With optB88-vdW//rev-vdW-DF2, we obtain for the reaction Rh(C2H4)2(Cp)* → Rh(C2H4)(Cp)* + C2H4* on Rh(111) precovered with 10.2 O per nm² (slab cell with a surface area of 1.57 nm²) (remark: the same calculation in rev-vdW-DF2 missed its lab check on clean surfaces' barriers; includes a transfer of charge that depends on the cell, and is probably overstated) an activation barrier from the adsorbed reactant of 0.38 eV.

With optB88-vdW//rev-vdW-DF2, we obtain for the surface reaction CCO_ads → CO_ads + C_ads over Ir(111) (remark: the same calculation in rev-vdW-DF2 missed its lab check) an activation barrier from the adsorbed reactant of 0.54 eV.

Calculations on the reaction MoCp(NO)* → Mo(NO)* + (Cp)* on Mo(110) with optB88-vdW//rev-vdW-DF2 (remark: the same calculation in rev-vdW-DF2 missed its lab check; the path may rise further; only an estimate, as no saddle converged) yield an activation barrier from the adsorbed reactant of 1.00 eV.

Calculations on the reaction SiF3N(CH3)2* → SiF2N(CH3)2* + F* on Si-terminated NiSi2(111) with r²SCAN+rVV10//rev-vdW-DF2 (remark: the same calculation in rev-vdW-DF2 missed its lab check; DFT didn't follow the whole path) yield an activation barrier from the adsorbed reactant of 0.49 eV and an energy of the transition state relative to the gas-phase reactant of -0.05 eV.

Calculations on CH3N(CH2)CH3(ads) → CH3N(CH2)CH2(ads) + H(ads) on IrAl(110) with mixed Al/Ir termination with rev-vdW-DF2 (remark: this method missed its lab check) yield an activation barrier from the adsorbed reactant of 0.53 eV.

Calculations on the loss of one H atom from adsorbed CCH2CH2CCCH2CHC to the Ru(0001) surface, leaving CCH2CH2CCCHCHC* and H* with rev-vdW-DF2 (remark: this method missed its lab check) yield an activation barrier from the adsorbed reactant of 0.68 eV.

With RPBE//rev-vdW-DF2, we obtain for CH3NH(a) → CH3(a) + NH(a), θ-CuAl2(001), Al termination an activation barrier from the adsorbed reactant of 1.82 eV.

Calculations on cleavage of iodine from surface-bound SiI2N(CH3)2, with SiIN(CH3)2 and I both staying adsorbed, on TaSi2(10-12) terminated by silicon with optB88-vdW//rev-vdW-DF2 (remark: the same calculation in rev-vdW-DF2 missed its lab check) yield an activation barrier from the adsorbed reactant of 0.33 eV.

Calculations on the reaction Al(N(CH3)2)2(MeCp)* → Al(N(CH3)2)(MeCp)* + N(CH3)2* on Al/Sc-terminated Al3Sc(111) with RPBE//rev-vdW-DF2 yield an activation barrier from the adsorbed reactant of 0.59 eV and an energy of the transition state relative to the gas-phase reactant of 0.49 eV.

With r²SCAN+rVV10//rev-vdW-DF2, we obtain for *MoOBr4 → *MoOBr3 + *Br on t-MoSi2(112) (tetragonal phase, Si-terminated) (remark: the same calculation in rev-vdW-DF2 missed its lab check; the surface itself rearranges; further bonds break past the saddle) an activation barrier from the adsorbed reactant of 0.15 eV.

Calculations on CCCCC* → CCC* + C2* on Ru/Si-terminated RuSi(110) with the CsCl structure with RPBE//rev-vdW-DF2 (remark: the surface itself rearranges) yield an activation barrier from the adsorbed reactant of 1.77 eV.

With RPBE//rev-vdW-DF2, we obtain for the loss of one Cl atom from adsorbed AlH3Cl to the Cu(111) surface, leaving AlH3* and Cl* an activation barrier from the adsorbed reactant of 0.83 eV.

Calculations on MoO2(NH2)Cl* dissociation to MoO2(NH)Cl* and H* on the Mo/N termination of β-Mo2N(001) with rev-vdW-DF2 (remark: this method missed its lab check) yield an activation barrier from the adsorbed reactant of 1.55 eV.

Calculations on the dissociation of adsorbed CH3CH into adsorbed CH3 and CH on the Si-terminated C54 TiSi2(111) surface with optB88-vdW//rev-vdW-DF2 (remark: the same calculation in rev-vdW-DF2 missed its lab check) yield an activation barrier from the adsorbed reactant of 1.76 eV.

With rev-vdW-DF2, we obtain for RhF* → Rh* + F* on the Al,Rh-terminated (110) face of RhAl (remark: this method missed its lab check) an activation barrier from the adsorbed reactant of 0.41 eV.

Calculations on the reaction SiCl2CH3* → CH3* + SiCl2* on Ni/Si-terminated NiSi(111) with r²SCAN+rVV10//rev-vdW-DF2 (remark: the same calculation in rev-vdW-DF2 missed its lab check) yield an activation barrier from the adsorbed reactant of 0.92 eV.